First-principles data

Compound  Case  Method  Remark  Stable charge across the gap of In0.5Ga0.5As [e]
C-on-Ga substitution close to the Al2O3/In0.5Ga0.5As(001) interface, In0.5Ga0.5As cation-terminated  2.9 Å into the In0.5Ga0.5As from interface 1, the upper cation-terminated (001) face of In0.5Ga0.5As against Al2O3  DFT-HSE06  one site in one model; shallow levels aren't counted; includes a wider rearrangement of the stack  1